Simulation summary

Formula	Case	Theory	Remark	Result
α-cristobalite SiO2 (101) with silanol number αOH = 4.9 nm⁻² (single silanols)	C atom (in C6H14NSi; bonded to 2 H and 2 C; one of 2 alike) of the adsorbed product of the step O-H* + SiMe3(NC4H8) → O-SiMe2(NC4H8)* + CH4, adsorbed at a surface density of 0.61 × 10¹⁴ per cm²	r2SCAN ΔSCF on r2SCAN+rVV10 geometries	its lab check passed, but had no case like this; the product may have lower forms	EB(C 1s) (adsorbate-free surface E_vac = 0, calibrated to one experimental line) 290.41 eV
bare Ru(0001) slab	C atom (in C9H9O3Ru; bonded to O and Ru; one of 3 alike) of the adsorbed product of the step Ru(dmbd)(CO)3 → C9H9O3Ru* + H* (Ru(dmbd)(CO)3 dissociates at a C-H bond of one of the diene's methyls; dmbd = 2,3-dimethylbutadiene), adsorbed at a surface density of 0.99 × 10¹⁴ per cm²	RPBE ΔSCF on r2SCAN+rVV10 geometries	its lab check passed, but had no case like this; the product may have lower forms; a charge-transfer final state, so the main line may lie higher	Fermi-referenced C 1s XPS binding energy calibrated to a single measured peak 286.50 eV
amorphous Al2O3 with 7.2 F per nm²	C atom (bonded to 3 H and Si; one of 3 alike) of intact adsorbed SiMe3Cl, coverage 0.90 per nm²	r2SCAN ΔSCF on r2SCAN+rVV10 geometries	its lab check passed, but had no case like this; one small patch, and a learned potential made the glass; the surface is metastable, as it has a lower form	EB(C 1s) (adsorbate-free surface E_vac = 0, calibrated to one experimental line) 290.31 eV